Computed values

r2SCAN+rVV10 run on hydroxylated (101) face of α-cristobalite SiO2 with 4.9 OH nm⁻² present as single silanols, band of the O-H stretch of OH bonded to Hf and Si (one mode per cell) at the reacting site before the step Hf-O-H* + TiCl4 → Hf-O-TiCl3* + HCl (earlier: HfCl4 binds at O-H and loses Cl as HCl, then H2O replaces the grafted group's Cl with OH, releasing HCl (three times)), 1.6 nm² surface cell (remark: such values missed their lab check in r2SCAN+rVV10) finished: harm. freq. = 3693 cm⁻¹, ν_anh (Morse estimate) = 3501 cm⁻¹, ν̃_harm with H replaced by ²H = 2688 cm⁻¹